Computed values

In2GaAl2As5 in C2/m
functional: PET-MAD-S 1.6 (machine-learned potential)
remark: doubtful: the cell and its end members may not have kept one structure
E_mix (ref. In3Al2As5 and Ga3Al2As5, both C2/m): 6.874 meV per atom